Calculated properties

the transition state of the gas-phase abstraction SiH(N(CH3)2)3 + H → SiH(N(CH2)(CH3))(N(CH3)2)2 + H2, doublet path by ωB97X-D3(BJ) -> magnitude of the imaginary vibrational frequency 1141 cm-1, sum of Hirshfeld charges on the atoms of the first reactant 0.07 e, net spin population on the first reactant fragment 0.50
transition state for the gas-phase protolysis reaction TiBr4 + CH3SH → Ti(CH3S)Br3 + HBr, S = 0 pathway by ωB97X-D3(BJ) -> magnitude of the imaginary vibrational frequency 282 cm-1, sum of Hirshfeld charges on the atoms of the first reactant -0.11 e
transition state for the gas-phase protolysis reaction Al(C2H5)2(NH2) + NH3 → Al(C2H5)(NH2)2 + C2H6, S = 0 pathway by ωB97X-D3(BJ) -> magnitude of the imaginary vibrational frequency 1505 cm-1, additional inter-reactant Al–H bond distance 1.80 Å, Mayer bond order (MBO) of the additional Al–H bond linking the reactants 0.17, sum of Hirshfeld charges on the atoms of the first reactant -0.04 e
TS for gas-phase activation of GeH4 by RhCl(CO)2 via oxidative addition to form RhH(GeH3)Cl(CO)2, singlet PES, step 2/2 by ωB97X-D3(BJ) -> magnitude of the imaginary vibrational frequency 32 cm-1, sum of Hirshfeld charges on the atoms of the first reactant -0.02 e
the transition state of the gas-phase protolysis SiH2Cl2 + PH3 → PH2SiHCl2 + H2, singlet path by ωB97X-D3(BJ) -> magnitude of the imaginary vibrational frequency 1608 cm-1, additional inter-reactant H–P bond distance 2.17 Å, Mayer bond order (MBO) of the additional H–P bond linking the reactants 0.15, sum of Hirshfeld charges on the atoms of the first reactant -0.23 e
transition state of the gas-phase protolysis TiHCpCl2 + H2 → TiH2CpCl + HCl, S = 0 pathway by ωB97X-D3(BJ) -> magnitude of the imaginary vibrational frequency 79 cm-1, sum of Hirshfeld charges on the atoms of the first reactant 0.03 e
the transition state of the gas-phase abstraction Al(C2H5)3 + H → Al(CH3CH)(C2H5)2 + H2, doublet path by ωB97X-D3(BJ) -> magnitude of the imaginary vibrational frequency 1327 cm-1, sum of Hirshfeld charges on the atoms of the first reactant 0.04 e, net spin population on the first reactant fragment 0.51
transition state of the gas-phase ligand exchange MoH2(EtCp)2 + SiH3N(CH3)2 → MoH(N(CH3)2)(EtCp)2 + SiH4, S = 0 pathway by ωB97X-D3(BJ) -> magnitude of the imaginary vibrational frequency 237 cm-1, additional inter-reactant Mo–Si bond distance 3.18 Å, Mayer bond order (MBO) of the additional Mo–Si bond linking the reactants 0.16, sum of Hirshfeld charges on the atoms of the first reactant 0.23 e
the transition state of the gas-phase silylation Rh(EtCp)(cod) + SiH4 → Rh(SiH3)(cod) + EtCpH, singlet path, step 1 of 2; EtCpH: 1-ethylcyclopentadiene, cod: 1,5-cyclooctadiene by ωB97X-D3(BJ) -> magnitude of the imaginary vibrational frequency 221 cm-1, additional inter-reactant Rh–H bond distance 1.70 Å, Mayer bond order (MBO) of the additional Rh–H bond linking the reactants 0.30, sum of Hirshfeld charges on the atoms of the first reactant -0.01 e
transition state of the gas-phase ligand metathesis of Mo(C2H5)Cl3 with Zn(C2H5)2 yielding Mo(C2H5)2Cl2 and Zn(C2H5)Cl, on the triplet potential energy surface by ωB97X-D3(BJ) -> magnitude of the imaginary vibrational frequency 100 cm-1, additional inter-reactant Cl–Zn bond distance 2.62 Å, Mayer bond order (MBO) of the additional Cl–Zn bond linking the reactants 0.17, sum of Hirshfeld charges on the atoms of the first reactant 0.04 e, net spin population on the first reactant fragment 1.91
transition state of the gas-phase ligand exchange Ti(N(CH3)2)2Cl2 + Si2H6 → TiH(N(CH3)2)2Cl + SiH3SiH2Cl, S = 0 pathway by ωB97X-D3(BJ) -> magnitude of the imaginary vibrational frequency 143 cm-1, additional inter-reactant Ti–Si bond distance 3.07 Å, Mayer bond order (MBO) of the additional Ti–Si bond linking the reactants 0.20, sum of Hirshfeld charges on the atoms of the first reactant 0.12 e
transition state of the gas-phase protolysis WO2Cl2 + CH3C(O)OH → WO2(CH3C(O)O)Cl + HCl, S = 0 pathway by ωB97X-D3(BJ) -> magnitude of the imaginary vibrational frequency 58 cm-1, sum of Hirshfeld charges on the atoms of the first reactant 0.02 e
transition state for the gas-phase protolysis reaction SiCl(CH3)(OH)2 + H2O → SiCl(OH)3 + CH4, S = 0 pathway by ωB97X-D3(BJ) -> magnitude of the imaginary vibrational frequency 1171 cm-1, additional inter-reactant Si–H bond distance 1.78 Å, Mayer bond order (MBO) of the additional Si–H bond linking the reactants 0.16, sum of Hirshfeld charges on the atoms of the first reactant -0.04 e
transition state of the gas-phase protolysis Co(EtCp)2 + CH3OH → Co(CH3O)(EtCp) + EtCpH, doublet path; EtCpH: 1-ethylcyclopentadiene by ωB97X-D3(BJ) -> magnitude of the imaginary vibrational frequency 1081 cm-1, sum of Hirshfeld charges on the atoms of the first reactant 0.07 e, net spin population on the first reactant fragment 0.99
transition state for the gas-phase protolysis reaction SiH3N(CH3)2 + (CH3)2NNH2 → SiH3NHN(CH3)2 + HN(CH3)2, S = 0 pathway by ωB97X-D3(BJ) -> magnitude of the imaginary vibrational frequency 1326 cm-1, sum of Hirshfeld charges on the atoms of the first reactant 0.01 e
second transition state (TS2) on the pathway in which HF2⁻ attacks InF2(H2O)-OIn(OH)2(H2O) (a cluster representing In2O3) in water and breaks its In–O bond, 3 further explicit waters, etchant at 1 mol/L, a path on which the metal first binds the new group; at this point: In-F forms by B3LYP-D4/C-PCM -> magnitude of the imaginary vibrational frequency 88 cm-1, angle between the forming bond and the leaving-group bond 75 deg